Computed values

r2SCAN molecular dynamics gives one impact of a neutral 50 eV Ar atom on bare TiN(100) (incident at 75° from the normal, on a line that passes 1.24 Å from N at the top and 1.97 Å from Ti 0.2 Å below the top, slab at 0 K, depths below the host's highest atom, negative above it) (remark: one trajectory, not a mean) a projectile–nearest-atom separation at 25.9 fs of 3.38 Å, a projectile–nearest-atom separation at 30.1 fs of 3.14 Å, a projectile–nearest-atom separation at 59.6 fs of 2.39 Å, a projectile–nearest-atom separation at 70 fs of 1.91 Å, a projectile–nearest-atom separation at 86 fs of 2.19 Å and a projectile–nearest-atom separation at 121.9 fs of 3.41 Å.

r2SCAN meta-GGA predicts that an O atom (bonded to 3 In and 1 Ga; 3.94 Å from the defect) at an O vacancy (charge +2; the missing O was bonded to 2 In and 1 Ga; nearest metals Ga at 2.1 Å, In at 2.2 Å, In at 2.4 Å, Ga at 2.9 Å and Ga at 3.4 Å) in amorphous In-Ga oxide (In:Ga = 1:2) (remark: such values missed their lab check; a learned potential made the glass; the sign means little, as η is near 1) has a ¹⁷O quadrupole coupling constant (C_Q) of 1.55 MHz and a quadrupolar asymmetry parameter ηQ of 0.90.